Formula & Space group & Theory & E$_f$ [eV/atom] \\
\hline
Fe$_2$NiIrGe$_8$ & Immm & r²SCAN & 0.1 \\
LaLuO$_3$ & P3m1 & MACE-MPA-0 (machine-learned potential) & -3.6 \\
Na2Cd2AsP & P-4m2 & GGA-PBEsol & -0.3 \\
UAsSe & P4/nmm & PET-OMat-S (machine-learned potential) & -1.0 \\